Task: estimate the DFT-PBEsol result for the (41-54) twin boundary of hexagonal close-packed Ru (remark: the same calculation in r2SCAN missed its lab check).
Answer: excess energy of the grain boundary per unit area 2.309 J/m2

Q: What does DFT-PBEsol give for the Σ35 (513)[11-2] symmetric tilt grain boundary in bcc W (remark: the same calculation in r2SCAN missed its lab check)?
A: The excess energy of the grain boundary per unit area is 2.810 J/m2.